DFT results

Within PBE, Eu4O3Br2 (P-3m1) is found to have a formation energy of -2.43 eV per atom. Within HSEsol, MgZn₂BeTe₄ (I-4, No. 82) is found to have a calculated band gap of 2.77 eV. Within r2SCAN, Zr₃NiSi₃ (C2/m, No. 12) is found to have a density of 6.00 g/cm³, an energy above competing phases of -4 meV/atom, a cohesive energy of 6.07 eV/atom and a states at Fermi level of 0.44 per eV per atom. Within r2SCAN, Cu2SiTe3 (C2) is found to have a formation energy of -0.10 eV per atom.